First-principles data

Crystal & Space group & Case & Functional & Mean in-plane true stress (at 0.8% biaxial strain) [GPa] & Mean in-plane true stress (at 2% biaxial strain) [GPa] & Mean in-plane true stress (at 4% biaxial strain) [GPa] & Mean in-plane true stress (at 6% biaxial strain) [GPa] & Mean in-plane true stress (at 8% biaxial strain) [GPa] \\
\hline
NbAl3 & I4/mmm & D022 structure, in biaxial tension in (100), equal strains in the plane, free along its normal & DFT-PBEsol & 2.13 & 5.05 & 9.19 & 12.4 & 14.8 \\